* L10 CoPt (space group P4/mmm, No. 123), spin-unpolarized: DFT-PBEsol density of states within about 0.4 eV of the Fermi energy 2.099 states/eV per atom
* TaVN2 (space group P-6, No. 174): DFT-r2SCAN density of states within about 0.4 eV of the Fermi energy 0.226 states/eV per atom
* HfZrRuN3 (space group P-3m1, No. 164): DFT-PBE density of states within about 0.4 eV of the Fermi energy 0.222 states/eV per atom
* Nb3W3C5 (space group Cm): DFT-PBE density of states within about 0.4 eV of the Fermi energy 0.418 states/eV per atom